{"formula": "gas-phase abstraction Si(CH3)3(N(CH3)2) + O → Si(CH3)3(N(CH2)(CH3)) + OH", "xc": "ωB97X-D3(BJ)", "ΔS_rxn at 298 K and 1 bar [J/(mol K)]": 32.8, "reaction zero-point energy change ΔE_ZPE [kJ mol⁻¹]": -13.9}
{"formula": "In-Ga-Zn oxide (amorphous, 1:3:2 metal atomic ratio)", "case": "O atom (neighbours Ga at 1.93 Å (which has 5 O), Ga at 1.99 Å (5 O), Ga at 2.03 Å (4 O), In at 2.28 Å (5 O); 2.35 Å from the defect) at an O vacancy (charge 0; the missing O was bonded to 1 In and 2 Ga; nearest metals Ga at 1.6 Å, Ga at 1.8 Å, In at 2.5 Å, Ga at 3.0 Å and Zn at 3.2 Å)", "xc": "LAK ΔSCF on r²SCAN geometries", "remark": "not checked against measurements; a learned potential made the glass", "O 1s core-level shift (CLS) from the mean O binding energy in the pristine film [eV]": 0.18}
{"formula": "slab of orthorhombic Hf₀.₅Zr₀.₅O₂ between the (001) faces of two tungsten electrodes", "case": "O atom (bonded to 1 Hf at 2.04 Å and 2 Zr at 2.15 to 2.16 Å; 3.3 Å from the defect's centre; 3.6 Å into the orthorhombic Hf0.5Zr0.5O2 from the electrode's outer plane that the polarization points towards) at an O vacancy (2.0 Å into the orthorhombic Hf0.5Zr0.5O2 from the electrode's outer plane that the polarization points towards) in a stack", "xc": "LAK ΔSCF on r²SCAN geometries", "remark": "atoms' shifts narrowly missed their lab check; one small model of the interface; the oxide's binding energies are probably too high", "O 1s BE (vs. EF, calibrated to one measured line) [eV]": 530.71}
{"formula": "HfF₄(1̄11) surface", "case": "ligand transfer F* + Hacac → acac* + HF, which hands acac to a top Hf atom (originally bonded to 6 F), 1.78 nm² cell", "xc": "ωB97M-V//r²SCAN+rVV10", "remark": "not checked against measurements", "adsorption energy before reaction (negative if bound) [eV]": -1.71, "energy of reaction between the separated reactants and the separated products [eV]": -0.95, "reaction energy before product desorption, relative to the separated reactants [eV]": -1.43, "desorption energy of the volatile product [eV]": 0.48}
{"formula": "MgCl2(10-14)", "case": "reaction Mg* + 2 Cl* + 2 CH3COOH(g) → Mg vacancy + Mg(CH3COO)2(g) + 2 HCl(g) at a top Mg atom (originally bonded to 5 Cl), 1.56 nm² cell", "xc": "r²SCAN+rVV10", "remark": "this method missed its lab check on which materials etch", "overall reaction energy per removed atom [eV]": 2.87}
{"formula": "amorphous Ga-Zn oxide (Ga:Zn = 5:1)", "case": "O atom (bonded to 2 Ga and 2 Zn; 3.89 Å from the defect) at an O vacancy holding one H (charge +1; as H on metal; the missing O was bonded to 3 Ga; nearest metals Ga at 1.9 Å, Ga at 2.0 Å, Ga at 2.3 Å, Ga at 3.4 Å and Ga at 3.4 Å)", "xc": "r2SCAN", "remark": "not checked against measurements; a learned potential made the glass; without the cell's charged background, about 0.2 eV higher per unit of positive charge; with the core hole its sign may differ", "initial-state O 1s binding energy relative to the average for oxygen in the defect-free film [eV]": 0.76, "ΔEB(O 1s, initial state) with respect to the same site in the defect-free cell [eV]": 0.41}
{"formula": "4H-silicon carbide", "case": "S-vacancy pair (S_C–V_Si), 4H polytype, charge 0, spin 1, on the hexagonal site of C and the hexagonal site of Si, about Cs symmetry, nucleus: C with 3 Si at 1.83 Å, with the most spin, mean of 2 alike", "xc": "DD-PBE0 on HSE06 geometries", "¹³C Fermi contact term a [MHz]": 50.3, "axial component b of the carbon-13 hyperfine tensor (A∥ = a + 2b) [MHz]": 23.9, "net spin within the atom's Voronoi cell [electrons]": 0.541}
{"formula": "gaseous PtCl(CO)2", "case": "name: dicarbonylchloroplatinum", "xc": "G0W0@ωB97X-D3(BJ)//ωB97X-D3(BJ)", "remark": "not checked against measurements", "ionization energy of occupied level 13, counted from the highest, degenerate levels grouped [eV]": 17.1, "ionization energy of occupied level 14, counted from the highest, degenerate levels grouped [eV]": 17.4, "ionization energy of occupied level 15, counted from the highest, degenerate levels grouped [eV]": 17.7, "ionization energy of occupied level 16, counted from the highest, degenerate levels grouped [eV]": 20.2, "ionization energy of occupied level 17, counted from the highest, degenerate levels grouped [eV]": 20.5, "ionization energy of occupied level 18, counted from the highest, degenerate levels grouped [eV]": 23.8}
{"formula": "titanium nitride", "sg": "Fm3̄m", "case": "ordered Cr-for-Ti substitution (1 per 8 Ti sites), neutral Ti7CrN8 cell of symmetry Fm-3m", "xc": "r2SCAN", "lattice constant a_avg expressed for the parent unit cell [Å]": 4.221, "local magnetic moment on Cr [μ_B]": 2.18}
{"formula": "monoclinic gallium(III) oxide", "case": "Cd substitutional on Ga, charge 0, spin 1/2, on the Ga site with 6 O at a mean 2.00 Å, about C1 symmetry, nucleus: Cd with 6 O at 2.11 to 2.26 Å, part of the defect, 2.17 Å from the atom with the most spin", "xc": "PBEsol on HSE06 geometries", "remark": "the isotropic part lacks core polarization", "isotropic hyperfine parameter a(¹¹¹Cd) [MHz]": 204, "¹¹¹Cd dipolar hyperfine constant A_dip (A∥ = A_iso + 2A_dip) [MHz]": -53.4}
{"formula": "gaseous Ir(NH2)2F4", "xc": "PBE0-D3(BJ)//ωB97X-D3(BJ)", "remark": "the doublet is spin-contaminated, so the true gap may be twice this; strong spin-orbit coupling is left out", "doublet–quartet energy difference E(doublet) − E(quartet) [kJ mol⁻¹]": 28.6}
{"formula": "Ni2Al3", "sg": "P-3m1", "case": "Zn migration by the vacancy mechanism, on Al's site, paired with a vacancy of Al", "xc": "PBEsol on r²SCAN geometries", "remark": "the same calculation in r2SCAN missed its lab check; an upper bound", "Ea for diffusion at constant cv [eV]": 0.63}
{"formula": "crystalline AgCl", "sg": "Fm-3m", "case": "etch reaction AgCl(s) + H(Me2amd)(g) → Ag(Me2amd)(g) + HCl(g) (Me2amd = N,N'-dimethylacetamidinate)", "xc": "HSE06-D3(BJ)//r²SCAN+rVV10", "remark": "only r2SCAN+rVV10 has a lab check's verdict", "overall reaction energy per removed atom [eV]": 3.58}
{"formula": "thermal ALD of TiSi2 on Si-terminated C49-TiSi2(021) (axes a < c < b) from Ti(CH3CH(CH3)O)4, then SiH4, then H2", "case": "doses: 10 Pa for 2 s then 100 Pa for 10 s then 100 Pa for 10 s, with 5 s purges", "xc": "a mean-field microkinetic model on optB88-vdW//rev-vdW-DF2 (worse than guessing on published processes)", "remark": "this model missed its lab check; growth from the precursor alone may be false; the model has no sink for the precursor's carbon, so any that stays limits growth; no growth of TiSi2, with solid SiC favoured; that may be false, as this functional puts deposition too far uphill", "net Si growth per cycle at 100 °C [atoms/nm²]": 0.00, "net Ti growth per cycle at 100 °C [atoms/nm²]": 0.00, "net Si growth per cycle at 200 °C [atoms/nm²]": 0.0053, "net Ti growth per cycle at 200 °C [atoms/nm²]": 0.00, "net Si growth per cycle at 300 °C [atoms/nm²]": 0.019, "net Ti growth per cycle at 300 °C [atoms/nm²]": 0.0093}
{"formula": "In-Ga-Zn oxide (amorphous, 1:1:4 metal atomic ratio)", "case": "metal with a share of the trapped electrons at interstitial H (charge -1; with two electrons trapped on metals)", "xc": "r2SCAN", "remark": "such values missed their lab check; a learned potential made the glass; most sites may ionize in a larger cell; some sites aren't minima in HSE06; some sites include a lasting rearrangement of the glass; most sites are probably less stable than at charge +1", "absolute ⁷¹Ga C_Q (mean of 5 sites where that metal is Ga) [MHz]": 22.5, "⁷¹Ga QCC magnitude (C_Q), min. of 5 sites where the metal is Ga [MHz]": 9.7, "magnitude of the strongest ⁷¹Ga NMR quadrupolar coupling C_Q among 5 such Ga sites [MHz]": 35.9, "1σ spread of the ⁷¹Ga NQCC (C_Q, absolute value) across 5 Ga-occupied sites [MHz]": 10.0}
{"formula": "•In≡P2O dangling bond with an added Cl, near the Al₂O₃/InP(001) interface with In termination", "case": "0.4 Å into the InP from interface 1, the upper cation-terminated (001) face of InP against Al2O3", "xc": "r2SCAN", "remark": "one site in one model; includes a wider rearrangement of the stack; the site was built around H, so may be tight; a lower structure may be missing; the passivant also bonds to other atoms; not checked against measurements", "passivation energy ΔE_pass w.r.t. molecular Cl₂ at EF − E_VBM = Eg/2 in InP (< 0 if exothermic) [eV]": -2.34, "ΔEr of passivation by HCl releasing 1/2 H₂ (ΔEr < 0 exothermic), EF = midgap of InP [eV]": -1.37}